| compound | case | functional | remark | result |
|---|---|---|---|---|
| W(110) (clean surface) | reaction [C3H5O]* + MoCl5 → Cl* + [C3H5O]MoCl4 at a full inhibitor layer of acetone (bound by acetone → C3H5O* + ½ H2; 4.7 per nm²), at a gas pressure of 10 Pa, in a 1.48 nm² simulation cell | transition-state theory on rev-vdW-DF2//r²SCAN+rVV10 | not checked against measurements; each molecule is taken to wait as the bound ion; from a constrained structure, not a true saddle; the top may be a constrained point on the way into the layer; with estimated vibrations | log10 of the rate constant of the reverse reaction in s⁻¹ at 400 °C 3.3; log10 of the reactive uptake coefficient at 400 °C -4.7 |
| bare TiN(100) | reaction C4H10O3P* + H2 → BuPO3H2 + H* at a full inhibitor layer of butylphosphonic acid (bound by BuPO3H2 → PC4H10O3* + ½ H2; 5.6 per nm²), 1.78 nm² cell, gas at 10 Pa | transition-state theory on optB88-vdW//r²SCAN+rVV10 | r2SCAN+rVV10 missed its lab check on layers' densities and losses; a higher saddle may lie on the way | log10 of the rate constant of the reverse reaction in s⁻¹ at 250 °C 10.5; log10 of the reactive uptake coefficient at 250 °C -32.7 |
| OH-covered m-HfO₂(1̄11) (terminal hydroxyls: 2.3 nm⁻², bridging hydroxyls: 2.3 nm⁻²) | reaction O-H* + MoF6 → O-MoF5* + HF (with that O pulled off the surface), at a gas pressure of 10 Pa, in a 1.31 nm² simulation cell | transition-state theory on optB88-vdW//r²SCAN+rVV10 | r2SCAN+rVV10 missed its lab check on sticking probabilities; a lower path may exist; with estimated vibrations | log10 of the rate constant of the reverse reaction in s⁻¹ at 250 °C 9.6; log10 of the reactive uptake coefficient at 250 °C 0.0 |
| Ru(0001) (clean surface) | reaction C3H4F3S* → C3H4F3* + S* at a full inhibitor layer of CF3C2H4SH (bound by CF3C2H4SH → C3H4SF3* + ½ H2; 5.7 per nm²), in-plane cell area 1.57 nm² | transition-state theory on rev-vdW-DF2//r²SCAN+rVV10 | r2SCAN+rVV10 missed its lab check on layers' densities and losses; the products may lie far above their lowest places; with estimated vibrations | log10 of the rate constant of the reverse reaction in s⁻¹ at 250 °C 8.6 |